Compound  Space group  Method  Result
tetragonal ScCo2NiC  P4/mmm, No. 123  DFT-r2SCAN  Sc 3d PDOS per atom integrated over occupied states 1.9; band center ε_3d − EF of occupied Sc states -2.70 eV; Co 3d PDOS per atom integrated over occupied states 7.7; band center ε_3d − EF of occupied Co states -2.63 eV; Ni 3d PDOS per atom integrated over occupied states 8.7; band center ε_3d − EF of occupied Ni states -2.63 eV
Y2Ir3CuP4  P-4m2  DFT-r2SCAN  Y 4d PDOS per atom integrated over occupied states 2.2; band center ε_4d − EF of occupied Y states -3.16 eV; Ir 5d PDOS per atom integrated over occupied states 7.9; band center ε_5d − EF of occupied Ir states -3.80 eV; Cu 3d PDOS per atom integrated over occupied states 9.7; band center ε_3d − EF of occupied Cu states -3.60 eV
tetragonal MgTiCu2  P4/mmm, No. 123  DFT-r2SCAN  Ti 3d PDOS per atom integrated over occupied states 3.1; band center ε_3d − EF of occupied Ti states -1.83 eV; Cu 3d PDOS per atom integrated over occupied states 9.7; band center ε_3d − EF of occupied Cu states -3.43 eV
monoclinic ZrTi4Ru  C2/m, No. 12  DFT-r2SCAN  Zr 4d PDOS per atom integrated over occupied states 3.2; band center ε_4d − EF of occupied Zr states -1.87 eV; Ti 3d PDOS per atom integrated over occupied states 2.9; band center ε_3d − EF of occupied Ti states -1.46 eV; Ru 4d PDOS per atom integrated over occupied states 7.4; band center ε_4d − EF of occupied Ru states -2.82 eV
trigonal LaMgAu2Al2  P-3m1, No. 164  DFT-r2SCAN  La 5d PDOS per atom integrated over occupied states 2.2; band center ε_5d − EF of occupied La states -2.06 eV; La 4f PDOS per atom integrated over occupied states 0.1; band center ε_4f − EF of occupied La states -1.85 eV; Au 5d PDOS per atom integrated over occupied states 9.6; band center ε_5d − EF of occupied Au states -5.39 eV
orthorhombic Cu2HgSnSe4  Pmn21, No. 31  r2SCAN+rVV10  Cu 3d PDOS per atom integrated over occupied states 9.8; band center ε_3d − EF of occupied Cu states -2.06 eV; Hg 5d PDOS per atom integrated over occupied states 10; band center ε_5d − EF of occupied Hg states -7.35 eV; Sn 5s PDOS per atom integrated over occupied states 1.3; band center ε_5s − EF of occupied Sn states -8.65 eV
orthorhombic La2NI2F  Ibam, No. 72  r2SCAN+rVV10  I 5p PDOS per atom integrated over occupied states 5.3; normalized first moment of the occupied I 5p projected density of states about the VBM -1.82 eV; F 2p PDOS per atom integrated over occupied states 5.5; normalized first moment of the occupied F 2p projected density of states about the VBM -5.51 eV
tetragonal Zr3NbZn2  P4/mmm, No. 123  DFT-r2SCAN  Zr 4d PDOS per atom integrated over occupied states 3.3; band center ε_4d − EF of occupied Zr states -1.46 eV; Nb 4d PDOS per atom integrated over occupied states 4.4; band center ε_4d − EF of occupied Nb states -1.26 eV; Zn 3d PDOS per atom integrated over occupied states 9.9; band center ε_3d − EF of occupied Zn states -7.15 eV
tetragonal Sc5Cu4Ga  P4/mmm, No. 123  DFT-r2SCAN  Ga 4p PDOS per atom integrated over occupied states 2.6; band center ε_4p − EF of occupied Ga states -2.46 eV
tetragonal HoRu2Ge2  I4/mmm, No. 139  DFT-r2SCAN  Ho 5d PDOS per atom integrated over occupied states 1.9; band center ε_5d − EF of occupied Ho states -2.71 eV; Ru 4d PDOS per atom integrated over occupied states 7.5; band center ε_4d − EF of occupied Ru states -2.26 eV; Ge 4s PDOS per atom integrated over occupied states 1.3; band center ε_4s − EF of occupied Ge states -9.37 eV
monoclinic HfTi2Ni3PdAs4  Pm, No. 6  DFT-r2SCAN  Hf 5d PDOS per atom integrated over occupied states 3.2; band center ε_5d − EF of occupied Hf states -3.30 eV; Ti 3d PDOS per atom integrated over occupied states 2.9; band center ε_3d − EF of occupied Ti states -2.38 eV; Ni 3d PDOS per atom integrated over occupied states 8.9; band center ε_3d − EF of occupied Ni states -2.35 eV
hexagonal SrRh6SiP3  P-6m2, No. 187  DFT-r2SCAN  Rh 4d PDOS per atom integrated over occupied states 8.4; band center ε_4d − EF of occupied Rh states -3.20 eV; Si 3p PDOS per atom integrated over occupied states 2.7; band center ε_3p − EF of occupied Si states -4.96 eV; P 3p PDOS per atom integrated over occupied states 3.5; band center ε_3p − EF of occupied P states -4.92 eV
monoclinic PON3H6  P21/c, No. 14  r2SCAN+rVV10  H 1s PDOS per atom integrated over occupied states 0.5; normalized first moment of the occupied H 1s projected density of states about the VBM -6.45 eV
tetragonal GdYCu2O2S2  P4mm, No. 99  DFT-r2SCAN  Gd 5d PDOS per atom integrated over occupied states 1.3; normalized first moment of the occupied Gd 5d projected density of states about the VBM -4.22 eV; Gd 4f PDOS per atom integrated over occupied states 7.1; normalized first moment of the occupied Gd 4f projected density of states about the VBM -4.33 eV; Y 4d PDOS per atom integrated over occupied states 1.3; normalized first moment of the occupied Y 4d projected density of states about the VBM -4.24 eV
tetragonal Bi2MoO6  I-42m, No. 121  DFT-r2SCAN  O 2p PDOS per atom integrated over occupied states 4.9; normalized first moment of the occupied O 2p projected density of states about the VBM -2.34 eV
CsK2Tl3I6  C2/m  r2SCAN+rVV10  Tl 6p PDOS per atom integrated over occupied states 0.9; I 5p PDOS per atom integrated over occupied states 5.5; normalized first moment of the occupied I 5p projected density of states about the VBM -1.14 eV